Calculated properties

Calculations on NbNO2F6 [C2/m] with DFT-LDA yield a calculated VBM–CBM gap of 3.71 eV.
With rev-vdW-DF2, we obtain for LaPtGe2Si [I4mm] an electronic density of states near the Fermi level (within about 0.2 eV) of 0.280 states/eV per atom, a VRH shear modulus G of 43.01 GPa, an E<sub>Hill</sub> of 112.9 GPa, a stiffness matrix element C11 of 149.8 GPa, a stiffness matrix element C12 of 79.00 GPa and a stiffness matrix element C13 of 73.95 GPa.